First-principles data

* AlZnCu4 (space group C2/m): r²SCAN (remark: doubtful: it relaxed to a cell whose proportions differ from the given one's by over 8%; without LO-TO splitting) highest optical phonon frequency at Γ 310 cm⁻¹
* AuFe (space group P4/mmm): r²SCAN formation energy per atom 0.11 eV/atom
* NaYZn2Ga2 (space group P-3m1): r²SCAN formation energy per atom -0.39 eV/atom
* Li2MgSiS4 (space group Aem2): PET-OMat-S (machine-learned potential) formation energy per atom -1.02 eV/atom
* Mn2BeMgTe4 (space group Cm): SevenNet-l3i5 (machine-learned potential) (remark: doubtful) average volume per atom 30.3 Å^3/atom
* yttrium monocarbide (space group F-43m): SOGGA11 average volume per atom 20.1 Å^3/atom
* BiSn2LaO6 (space group R-3): r²SCAN average volume per atom 16.7 Å^3/atom
* HgCdMg4S6 (space group P1): MACE-MPA-0 (machine-learned potential) bulk modulus 54 GPa
* Ir4Ca4Si3Ge (space group R3): HSE06 average volume per atom 21.4 Å^3/atom
* PtTa5 (space group C2/m): PET-OMAD-S (machine-learned potential) average volume per atom 17.2 Å^3/atom
* Fe2VCSn (space group P4/mmm): r²SCAN (remark: not the ground state) isotropic aggregate V_S 3.285 km/s, Debye characteristic temperature from elastic data 469.3 K
* Mg7CdS6Se2 (space group P3m1): HSE06+BSE refractive index at 589 nm including excitonic effects 2.285